Simulation summary

PBE+D3(BJ) gives Hf3SnS8 (P2/m) a mean atomic volume of 21.9 Å³ per atom.